{"compound": "GaPdAgO4", "space_group": "Imma", "method": "r2SCAN", "Vzz(Ag) [×10²¹ V/m²]": -2.92, "silver electric field gradient (EFG) asymmetry parameter": 0.15, "Vzz(Ga) [×10²¹ V/m²]": -5.38, "gallium electric field gradient (EFG) asymmetry parameter": 0.70, "magnitude of e²qQ/h at the Ga site [MHz]": 22.3, "highest Ga NQR frequency [MHz]": 12.0}
{"compound": "Bi2La4PS", "space_group": "Imma", "method": "r2SCAN+rVV10", "Vzz(P) [×10²¹ V/m²]": 0.69, "phosphorus electric field gradient (EFG) asymmetry parameter": 0.20, "Vzz(S) [×10²¹ V/m²]": 1.14, "sulfur electric field gradient (EFG) asymmetry parameter": 0.14, "magnitude of e²qQ/h at the S site [MHz]": 1.90, "highest S NQR frequency [MHz]": 0.955}
{"compound": "Al6Ga12V", "space_group": "R-3", "method": "r2SCAN", "Vzz(V) [×10²¹ V/m²]": 2.54, "vanadium electric field gradient (EFG) asymmetry parameter": 0.00, "magnitude of e²qQ/h at the V site [MHz]": 3.19, "highest V NQR frequency [MHz]": 0.684, "Vzz(Al) [×10²¹ V/m²]": -1.77, "aluminum electric field gradient (EFG) asymmetry parameter": 0.08}
{"compound": "Sc3Te3Se", "space_group": "I4132", "method": "r2SCAN+rVV10", "Vzz(Sc) [×10²¹ V/m²]": -2.82, "scandium electric field gradient (EFG) asymmetry parameter": 0.19, "magnitude of e²qQ/h at the Sc site [MHz]": 15.0, "highest Sc NQR frequency [MHz]": 3.21, "Vzz(Te) [×10²¹ V/m²]": 4.42, "tellurium electric field gradient (EFG) asymmetry parameter": 0.62}
{"compound": "NiMgSi2", "space_group": "P21/m", "method": "r2SCAN", "Vzz(Mg) [×10²¹ V/m²]": 1.13, "magnesium electric field gradient (EFG) asymmetry parameter": 0.07, "magnitude of e²qQ/h at the Mg site [MHz]": 5.42, "highest Mg NQR frequency [MHz]": 1.62, "Vzz(Ni) [×10²¹ V/m²]": -3.91, "nickel electric field gradient (EFG) asymmetry parameter": 0.26}
{"compound": "AlSr2Ge2", "space_group": "C2/m", "method": "r2SCAN", "Vzz(Al) [×10²¹ V/m²]": 1.04, "aluminum electric field gradient (EFG) asymmetry parameter": 0.19, "magnitude of e²qQ/h at the Al site [MHz]": 3.69, "highest Al NQR frequency [MHz]": 1.10}
{"compound": "Ga2IrRhMn2Ti2", "space_group": "P-4m2", "method": "r2SCAN", "Vzz(Ga) [×10²¹ V/m²]": -1.58, "gallium electric field gradient (EFG) asymmetry parameter": 0.17, "magnitude of e²qQ/h at the Ga site [MHz]": 6.54, "highest Ga NQR frequency [MHz]": 3.29}
{"compound": "K3Ca2RuO6", "space_group": "C2/m", "method": "r2SCAN", "Vzz(Ca) [×10²¹ V/m²]": 3.58, "calcium electric field gradient (EFG) asymmetry parameter": 0.03, "magnitude of e²qQ/h at the Ca site [MHz]": 3.53, "highest Ca NQR frequency [MHz]": 0.757, "Vzz(Ru) [×10²¹ V/m²]": 0.62, "ruthenium electric field gradient (EFG) asymmetry parameter": 0.05}
{"compound": "C18H10F12I2N2", "space_group": "P-1", "method": "r2SCAN+rVV10", "Vzz(N) [×10²¹ V/m²]": -7.87, "nitrogen electric field gradient (EFG) asymmetry parameter": 0.24, "magnitude of e²qQ/h at the N site [MHz]": 3.89, "highest N NQR frequency [MHz]": 3.15, "Vzz(I) [×10²¹ V/m²]": 130, "iodine electric field gradient (EFG) asymmetry parameter": 0.01}
{"compound": "Cu2ZnIrO6", "space_group": "P1", "method": "r2SCAN+U", "Vzz(Zn) [×10²¹ V/m²]": 6.62, "zinc electric field gradient (EFG) asymmetry parameter": 0.50, "magnitude of e²qQ/h at the Zn site [MHz]": 19.5, "highest Zn NQR frequency [MHz]": 5.61}
{"compound": "Li4Ni3FeP4O16", "space_group": "Pm", "method": "r2SCAN+U", "Vzz(Fe) [×10²¹ V/m²]": 17.5, "iron electric field gradient (EFG) asymmetry parameter": 0.39}
{"compound": "lead metaantimonate", "space_group": "P-31m", "method": "r2SCAN", "Vzz(O) [×10²¹ V/m²]": -9.29, "oxygen electric field gradient (EFG) asymmetry parameter": 0.73, "magnitude of e²qQ/h at the O site [MHz]": 5.75, "highest O NQR frequency [MHz]": 1.59}